DFT results

N on O's site near the interface of amorphous HfO2 on amorphous In3GaZn2O8, 0.5 Å into the amorphous In3GaZn2O8 from interface 1 by r2SCAN (remark: one site in one model; shallow levels aren't counted; includes a wider rearrangement of the stack; a more oxidized form may be more stable) → most stable defect charge state with the Fermi energy at the amorphous In₃GaZn₂O₈ valence-band edge 5 e, q at EF = E_CBM of amorphous In₃GaZn₂O₈ -1 e